Simulation summary

| compound | symmetry | system | theory | remark | result |
|---|---|---|---|---|---|
| Hg4STe3 | P-43m | +0.75% biaxial strain in the (001) plane | DFT-PBEsol | - | mean atomic volume 32 Å^3/atom |
| BaAuGa₂ | Cmcm | - | DFT (LDA) | doubtful: it includes the strain energy of another functional's geometry | formation energy -0.6 eV atom⁻¹ |
| HfPtSe₄ | C2/m | - | rev-vdW-DF2 | - | mean atomic volume 24 Å^3/atom |
| AlGaS2 | Cm | on the lattice of AlGaSe2 | DFT (LDA) | - | electron band mass 0.24 m_0 |
| W3CrO12 | Cm | at 5 GPa | rev-vdW-DF2 | - | mean atomic volume 13 Å^3/atom |
| K₂NaSmCl₆ | Fm3̄m | - | DFT (r2SCAN) | - | DOS within ~0.2 eV of E_F 0.831 states/eV per atom; spin polarization P close to the Fermi level 100 %; highest spin magnetic moment among all atomic sites 4.972 μ_B |
| As10Te3 | R-3m | at 1.5 GPa | rev-vdW-DF2 | - | DOS within ~0.4 eV of E_F 0.203 states/eV per atom |
| MoWN₂ | P6̄m2 | at 5 gigapascals | DFT (r2SCAN) | - | unit-cell parameter a 2.847 angstrom; lattice constant c 17.20 angstrom; ρ_calc 12.70 g/cm^3; mean nearest-neighbor separation 2.168 angstrom; minimum first-shell coordination distance d_min of Mo 2.171 angstrom; longest Mo bond length in the first coordination shell 2.216 angstrom |
| Sn₂BO₃Br | P321 | cell parameters taken from Pb₂BO₃Br | MACE-MPA-0 (machine-learned potential) | - | incompressibility 20 GPa |
| CaSnC₂O₆ | R3̄ | (0001) plane strained biaxially by +3% | DFT (r2SCAN) | doubtful | hole conductivity effective mass (directional harmonic mean) 2.555 m_0 |
| Sn₄Se₅S₃ | Pm | - | rVV10 | - | mean atomic volume 26 Å^3/atom |
| Ni₁₂In₃Sn | P4/mmm | - | DFT (r2SCAN) | - | ρ_calc 9.597 g/cm^3; mean nearest-neighbor separation 2.610 angstrom; unit-cell parameter a 3.696 angstrom; lattice constant c 14.79 angstrom; mean distance between the nickel site and the 12 closest atoms 2.614 angstrom |